DFT results

DFT (r2SCAN) predicts that an ordered alloy with Sc substituting for 1 of 4 Al atoms in AlN [P63mc] (WZ, Al3ScN4 cell, P3m1, net charge 0, full Sc (0001) planes, pure shear on the (10-10)[-12-10] slip system, other σij relaxed) has an Al-N bond length (most elongated bond of this type) under a shear strain of 0% of 1.928 angstrom, an Al-N bond length (most elongated bond of this type) under a shear strain of 1.4% of 1.933 angstrom, an Al-N bond length (most elongated bond of this type) under a shear strain of 3.5% of 1.939 angstrom, an Al-N bond length (most elongated bond of this type) under a shear strain of 7% of 1.950 angstrom, an Al-N bond length (most elongated bond of this type) under a shear strain of 10.5% of 1.961 angstrom and an Al-N bond length (most elongated bond of this type) under a shear strain of 14% of 1.971 angstrom. DFT (r2SCAN) gives an ordered alloy with Al substituting for 1 of 6 Ga atoms in GaN [P63mc] (wurtzite phase, neutral Ga5AlN6 cell with P31m symmetry, sheared on the (10-10) plane in the [-12-10] direction, all other stresses relaxed to zero) an Al-N bond length (most elongated bond of this type) under a shear strain of 0% of 1.888 angstrom, an Al-N bond length (most elongated bond of this type) under a shear strain of 1.4% of 1.891 angstrom, an Al-N bond length (most elongated bond of this type) under a shear strain of 3.5% of 1.896 angstrom, an Al-N bond length (most elongated bond of this type) under a shear strain of 7% of 1.904 angstrom, an Al-N bond length (most elongated bond of this type) under a shear strain of 10.5% of 1.912 angstrom and an Al-N bond length (most elongated bond of this type) under a shear strain of 14% of 1.921 angstrom.